Computed values

SevenNet-0 (machine-learned potential) predicts that Mo5Cu [C2/m] has a volume of 15.4 Å³ per atom.